formula  symmetry  functional  result
CaV2O6  P-31m  r2SCAN0  calculated band gap 4.06 eV
Sr₂Li₂STeF₂  No. 99  rev-vdW-DF2  mean electron mass 0.44 m_e
AlVO₄  No. 141  PBEsol  volume 11.0 Å³/atom
Pb₇S₅Se₂  No. 12  HSE06  energy of formation -0.58 eV/atom